crystal; symmetry; functional; remark; bulk modulus [GPa]; observed
V3Te4; C2/m; DFT (r2SCAN); In frozen waves, with the same functional and other k-points, the mode nearest to the one at 46i cm⁻¹ lies at 24i, so that frequency is doubtful; 56; -
trigonal Ge₂Sb₂Te₅; -; r²SCAN+rVV10; -; 35; bulk modulus = 44 GPa (trigonal, 298 K, Birch-Murnaghan fit, K' fixed at 4, high-pressure X-ray diffraction)
Pb2MgTeO6; Fm-3m; DFT (r2SCAN); -; 138; -
O₆SnTi₂; P3̄1m; DFT (r2SCAN); -; 219; -
O₆Ta₂V; P3̄1m; r²SCAN+U; -; 126; -
I₅KSn₂; I4/mcm; r²SCAN+rVV10; -; 14; -
Ti4O3N; Pm-3m; DFT (r2SCAN); -; 229; -
rhombohedral Ge₄Sb₂Te₇; -; r²SCAN+rVV10; -; 39; -
Y5Mo2O12; C2; r²SCAN+U; -; 164; -
AuNb(PO4)2; C2/m; DFT (r2SCAN); -; 14; -
ClO₃SbTe; Pnma; r²SCAN+rVV10; -; 34; -
B₆Co₂₁Mn₂; Fm3̄m; DFT (r2SCAN); -; 203; -
O₅Ti₂Y; Pmmn; r²SCAN+U; "In frozen waves, with the same functional and other k-points, the mode nearest to the one at 781i cm⁻¹ lies at 708i, so that frequency is doubtful; In frozen waves, with the same functional and other k-points, the mode nearest to the one at 108i cm⁻¹ lies at 81i, so that frequency is doubtful; In frozen waves, with the same functional and other k-points, the mode nearest to the one at 69i cm⁻¹ lies at 81i, so that frequency is doubtful"; 103; -
GePt₃; I4/mcm; DFT (r2SCAN); -; 222; -
orthorhombic NiO₃Y perovskite; -; r²SCAN+U; "In frozen waves, with the same functional and other k-points, the mode nearest to the one at 270i cm⁻¹ lies at 232i, so that frequency is doubtful; In frozen waves, with the same functional and other k-points, the mode nearest to the one at 244 cm⁻¹ lies at 233, so that frequency is doubtful"; 185; -
BaZr(PO4)2; P-3m1; DFT (r2SCAN); -; 65; -